Computed values

We ran ωB97M-V//ωB97X-D3(BJ) on the gas-phase dissociation SiI(NMe2)2⁻ → Si(NMe2)2 + I⁻ (remark: not checked against measurements) and found that its energy change on dissociation at 0 K is 0.52 eV. When the gas-phase dissociation InPhCl2⁻ → InCl2⁻ + Ph is calculated with ωB97M-V//ωB97X-D3(BJ) (remark: not checked against measurements), the energy change on dissociation at 0 K is 1.56 eV. When CH2ICF2⁺ formation from gaseous CF3CH2I⁺ by neutral loss of F (parent molecule: 1,1,1-trifluoro-2-iodoethane) is calculated with ωB97M-V//ωB97X-D3(BJ) (remark: not checked against measurements), the energy change on dissociation at 0 K is 3.14 eV. We ran ωB97M-V//ωB97X-D3(BJ) on the gas-phase dissociation Ni(EtCp)F⁺ → NiF⁺ + EtCp (remark: not checked against measurements; spin-contaminated) and found that its energy change on dissociation at 0 K is 4.51 eV. We ran ωB97M-V//ωB97X-D3(BJ) on the cleavage of an isolated Zr(NH2)⁺ ion into NH2⁺ and a neutral zirconium atom (remark: not checked against measurements; an atom's spin-orbit lowering may be too small) and found that its energy change on dissociation at 0 K is 9.00 eV. We ran ωB97M-V//ωB97X-D3(BJ) on the breakup of free InCl3(AsH3)⁻ (a cluster of weakly interacting fragments) into the InCl2(AsH3)⁻ anion and neutral Cl (remark: not checked against measurements) and found that its energy change on dissociation at 0 K is 2.77 eV. When the gas-phase dissociation Hf(OMe)4⁺ → Hf(OMe)3⁺ + OCH3 is calculated with ωB97M-V//ωB97X-D3(BJ) (remark: not checked against measurements), the energy change on dissociation at 0 K is 1.89 eV. We ran ωB97M-V//ωB97X-D3(BJ) on anion dissociation (HfH2Cl⁻ → HfH2⁻ + Cl, gas phase) (remark: not checked against measurements; spin-contaminated) and found that its energy change on dissociation at 0 K is 5.64 eV. We ran ωB97M-V//ωB97X-D3(BJ) on gas-phase elimination of the CN⁻ anion from HC3N⁻ to leave C2H (parent molecule: cyanoacetylene) (remark: not checked against measurements) and found that its energy change on dissociation at 0 K is 2.86 eV. We ran ωB97M-V//ωB97X-D3(BJ) on Y(SiH3)Cl⁺ formation from gaseous Y(SiH3)Cl2⁺ by neutral loss of Cl (remark: not checked against measurements) and found that its energy change on dissociation at 0 K is 3.46 eV. We ran ωB97M-V//ωB97X-D3(BJ) on the gas-phase unimolecular decomposition of the CHF2CHF2 cation to CHF2CHF + F⁺ (parent molecule: 1,1,2,2-tetrafluoroethane) (remark: not checked against measurements) and found that its energy change on dissociation at 0 K is 11.11 eV. When the gas-phase dissociation Te(NMe2)(OH)⁺ → Te(OH)⁺ + NMe2 is calculated with ωB97M-V//ωB97X-D3(BJ) (remark: not checked against measurements), the energy change on dissociation at 0 K is 3.00 eV. We ran ωB97M-V//ωB97X-D3(BJ) on the gas-phase dissociation AlF3(NCMe)⁻ → AlF2(NCMe)⁻ (as loosely held pieces) + F (NCMe: acetonitrile) (remark: not checked against measurements) and found that its energy change on dissociation at 0 K is 6.26 eV. We ran ωB97M-V//ωB97X-D3(BJ) on the gas-phase dissociation Nb(NtBu)(NEt2)2⁻ → Nb(NtBu)(NEt2)⁻ + NEt2 (remark: not checked against measurements; a ground state's spin is unsure; spin-contaminated) and found that its energy change on dissociation at 0 K is 3.64 eV. We ran ωB97M-V//ωB97X-D3(BJ) on the reaction MoBr⁺(g) → Mo(g) + Br⁺(g) (remark: not checked against measurements; includes a large, rough spin-orbit shift) and found that its energy change on dissociation at 0 K is 6.96 eV. When the gas-phase fragmentation [RuF(CO)3]⁺ → [RuF(CO)2]⁺ + CO is calculated with ωB97M-V//ωB97X-D3(BJ) (remark: not checked against measurements; a ground state's spin is unsure), the energy change on dissociation at 0 K is 1.94 eV. When the gas-phase dissociation TiCp(NH2)⁺ → TiCp + NH2⁺ is calculated with ωB97M-V//ωB97X-D3(BJ) (remark: not checked against measurements; a ground state's spin is unsure), the energy change on dissociation at 0 K is 9.38 eV. When the gas-phase dissociation MoO2Cl2(AsH3)⁻ (in loosely held pieces) → MoO2Cl2⁻ + AsH3 is calculated with ωB97M-V//ωB97X-D3(BJ) (remark: not checked against measurements), the energy change on dissociation at 0 K is 0.14 eV. When gas-phase fragmentation of the RuO2I⁻ anion to I⁻ and neutral RuO2 is calculated with ωB97M-V//ωB97X-D3(BJ) (remark: not checked against measurements; unsure, as CCSD(T) disagrees), the energy change on dissociation at 0 K is 2.56 eV. We ran ωB97M-V//ωB97X-D3(BJ) on the gas-phase dissociation SnMe(NH2)⁺ → Sn(NH2)⁺ + CH3 (remark: not checked against measurements) and found that its energy change on dissociation at 0 K is 1.05 eV. We ran ωB97M-V//ωB97X-D3(BJ) on the gas-phase dissociation PH2(tBu)⁺ → PH2 + tBu⁺ (remark: not checked against measurements) and found that its energy change on dissociation at 0 K is 0.81 eV. When the gas-phase dissociation SiMe2(NCO)⁺ → SiMe2⁺ + NCO is calculated with ωB97M-V//ωB97X-D3(BJ) (remark: not checked against measurements), the energy change on dissociation at 0 K is 5.32 eV. We ran ωB97M-V//ωB97X-D3(BJ) on the gas-phase fragmentation [Fe(CO)3(OH2)]⁺ → [Fe(CO)2(OH2)]⁺ + CO (remark: not checked against measurements; a ground state's spin is unsure) and found that its energy change on dissociation at 0 K is 0.97 eV. When the Ge(NH2)2 + NH2⁺ product channel in the gas-phase dissociation of Ge(NH2)3⁺ is calculated with ωB97M-V//ωB97X-D3(BJ) (remark: not checked against measurements), the energy change on dissociation at 0 K is 6.48 eV. When RuCl(NH2)⁻(g) → RuCl⁻(g) + NH2(g) is calculated with ωB97M-V//ωB97X-D3(BJ) (remark: not checked against measurements), the energy change on dissociation at 0 K is 3.62 eV. When the gas-phase dissociation SiCl2(OtBu)⁻ → SiCl2 + OtBu⁻ is calculated with ωB97M-V//ωB97X-D3(BJ) (remark: not checked against measurements), the energy change on dissociation at 0 K is 3.74 eV. When anion dissociation (GeI2⁻ → GeI⁻ + I, gas phase) is calculated with ωB97M-V//ωB97X-D3(BJ) (remark: not checked against measurements), the energy change on dissociation at 0 K is 3.00 eV. When the gas-phase dissociation Mg(OH)(OtBu)⁺ → Mg(OH)⁺ + OtBu is calculated with ωB97M-V//ωB97X-D3(BJ) (remark: not checked against measurements), the energy change on dissociation at 0 K is 2.71 eV. We ran ωB97M-V//ωB97X-D3(BJ) on the AuCl + CO⁺ product channel in the gas-phase dissociation of AuCl(CO)⁺ (remark: not checked against measurements) and found that its energy change on dissociation at 0 K is 6.04 eV. We ran ωB97M-V//ωB97X-D3(BJ) on the gas-phase dissociation Hf(OMe)4(PH3)⁺ (rearranged) → Hf(OMe)4⁺ + PH3 (remark: not checked against measurements) and found that its energy change on dissociation at 0 K is 1.57 eV. We ran ωB97M-V//ωB97X-D3(BJ) on the gas-phase dissociation Sn(SMe)4⁺ → Sn(SMe)3 + SMe⁺ (remark: not checked against measurements) and found that its energy change on dissociation at 0 K is 3.79 eV. We ran ωB97M-V//ωB97X-D3(BJ) on the gas-phase dissociation InMe2(CF3)⁻ → InMe2⁻ + CF3 (remark: not checked against measurements) and found that its energy change on dissociation at 0 K is 2.59 eV.